Computed values

When an O atom (bonded to 1 In and 2 Ga; 2.28 Å from the defect) at an O vacancy holding one H (charge +1; as H on metal; the missing O was bonded to 2 In and 1 Ga; nearest metals Ga at 1.8 Å, In at 2.3 Å, In at 2.4 Å, Ga at 3.3 Å and Zn at 3.4 Å) in a-InGaZnO₄ (low density, 4.75 g/cc) is calculated with r2SCAN (remark: such values missed their lab check; a learned potential made the glass), the C_Q(¹⁷O) is 6.47 MHz and the EFG tensor asymmetry is 0.42. When an O atom (bonded to 2 In, 1 Ga and 1 Zn; 2.60 Å from the defect) at an O vacancy holding one H (charge -1; as H on metal; the missing O was bonded to 3 In and 1 Ga; nearest metals Ga at 1.6 Å, In at 1.7 Å, In at 2.3 Å, In at 2.5 Å and Ga at 3.7 Å) in amorphous mixed oxide of indium, gallium and zinc in the atomic proportions 3:2:1 is calculated with LAK on r2SCAN geometries (remark: such values missed their lab check; a learned potential made the glass; it may ionize in a larger cell; metals trap two of the electrons, and in HSE06 such forms are almost never as stable as charge +1), the C_Q(¹⁷O) is -3.34 MHz. When an O atom (bonded to 1 In, 1 Ga and 2 Zn; 3.75 Å from the defect) at an O vacancy (charge +2; the missing O was bonded to 2 In and 1 Ga; nearest metals In at 2.2 Å, Ga at 2.5 Å, In at 2.5 Å, Zn at 3.4 Å and In at 3.9 Å) in amorphous In-Ga-Zn oxide (In:Ga:Zn = 1:1:2) is calculated with r2SCAN (remark: such values missed their lab check; a learned potential made the glass; includes a lasting rearrangement of the glass), the C_Q(¹⁷O) is -2.05 MHz and the EFG tensor asymmetry is 0.81. When an O atom (of a hydroxyl; neighbours Zn at 2.04 Å (which has 4 O), Zn at 2.18 Å (4 O), In at 2.18 Å (6 O); H at 0.989 Å; 0.99 Å from the defect) at interstitial H (charge -1; as a hydroxyl; nearest metals In at 2.5 Å, Zn at 2.5 Å, In at 2.6 Å, In at 2.6 Å and Zn at 2.7 Å) in amorphous mixed oxide of indium, gallium and zinc in the atomic proportions 2:1:1 is calculated with LAK on r2SCAN geometries (remark: such values missed their lab check; a learned potential made the glass; metals trap two of the electrons, and in HSE06 such forms are almost never as stable as charge +1), the C_Q(¹⁷O) is -4.95 MHz and the EFG tensor asymmetry is 0.66.